Computed values

1. Ba3ScRu2O9 (space group P-3m1), K substituting for Ba (site 1 of 2), 1 in 6: OFR2 average DOS within approximately ±0.4 eV of the Fermi level 0.462 states/eV per atom, total spin magnetic moment of the cell 0.000 μB, highest spin moment of any atom 1.338 μB
2. MnNi₃ (space group I4/mmm), (100)-oriented surface, 3.5 Å film: r2SCAN net spin moment 1.63 μB/atom
3. AlSiO₃ (space group P-31m), (10-10)-oriented surface, 8.2 Å film: vdW-DF3-opt2 calculated direct gap Eg,dir 3.578 eV
4. Ti₃Ga₅ (space group Pmmm): r2SCAN a 3.832 Å, b lattice parameter 3.994 Å, lattice constant c 8.074 Å